Simulation summary

Compound & Symmetry & Theory & Remark & ΔH$_{f}$ [eV atom⁻¹] \\
\hline
ordered Zr$_{0.5}$Ti$_{0.5}$Si & Pmc2$_{1}$ & DFT-PBE & - & -0.82 \\
CoPtGeSi & Pmn21 & PET-OMat-S (machine-learned potential) & - & -0.46 \\
LiMgN & P42/mmc & DFT-PBEsol & - & -0.66 \\
calcite-type aluminium orthoborate & - & LAK & - & -2.99 \\
ordered Hf$_{0.5}$Zr$_{0.5}$Se$_{0.5}$S$_{2.5}$ & Pm & DFT (LDA) & doubtful: it includes the strain energy of another functional's geometry & -1.45 \\
ordered Sn$_{0.5}$Si$_{0.5}$O$_{2}$ & P2$_{1}$ & DFT (LDA) & - & -2.25 \\
ordered CdTe$_{0.75}$Se$_{0.25}$ & P6$_{3}$mc & PET-OMat-S (machine-learned potential) & - & -0.50 \\
NiAgCu2Al2 & P4mm & AM05 & doubtful: it includes the strain energy of another functional's geometry & -0.22 \\